Compound  Symmetry  Case  Theory  Remark  Formation energy [eV per atom]  experiment
AuSb2  Pa-3  -  DFT (PBE)  -  -0.08  formation enthalpy = -19.46 kJ/mol, or -0.06723 eV/atom (298 K)
Ga3Al3As2N4  Cm  -  DFT (PBEsol)  -  -0.67  -
Mn2AlB2 MAB phase  Cmmm  -  DFT (PBEsol)  doubtful: it includes the strain energy of another functional's geometry  -0.50  -
ordered HfSe0.5S0.5  Imm2  -  DFT (PBEsol)  -  -1.45  -
cubic perovskite PbSnO3  -  relaxed from Pmmm  MACE-MPA-0 (machine-learned potential)  -  -1.50  -
YScIn2N4  Pmmm  -  DFT (PBEsol)  -  -0.87  -
WNBr  P-6m2  -  DFT-LDA  -  -0.06  -
PtTiN2  R-3m  -  DFT (PBEsol)  -  -0.17  -
ZrTiSe4  P-4m2  -  DFT (PBEsol)  -  -0.93  -
ordered PtS1.25Se0.75  Cm  -  MACE-MPA-0 (machine-learned potential)  -  -0.36  -
wolframite-type GaTaO4  -  -  LAK  doubtful: it includes the strain energy of another functional's geometry  -2.81  -
TaNbP2  Imm2  Imm2 order with 33% unlike pairs  DFT (PBEsol)  -  -1.06  -